- amorphous Sn75Ga13Zn12 oxide: r2SCAN+rVV10 (remark: a learned potential made the glass) vibrational specific heat (harmonic, T = 500 K) 0.464 J/(g K), vibrational specific heat (harmonic, T = 600 K) 0.480 J/(g K)
- amorphous Si2N2O, Y on Si's site, mean over sites: HSE06 (remark: this method failed its lab check in oxides; a learned potential made the glass) charge-state transition level (0/−1) referenced to the VBM 0.91 eV, charge-state transition level (0/−1) under the CBM 3.78 eV
- amorphous Al2SiO5, As on Al's site, mean over sites: HSE06 (remark: this method missed its lab check; a learned potential made the glass; HSE06 spreads holes too much in silica) Et − EV, vertical transition +2 → +1 4.73 eV, E_CBM − ε_vert(+2→+1) 1.01 eV, Et − EV, vertical transition +1 → 0 3.77 eV, E_CBM − ε_vert(+1→0) 1.97 eV, Et − EV, vertical transition 0 → +1 0.17 eV, E_CBM − ε_vert(0→+1) 5.63 eV
- a-Si0.91B0.09OxNy (N/(N+O) = 0.38): r²SCAN (remark: a learned potential made the glass) dielectric constant κ (static) 4.917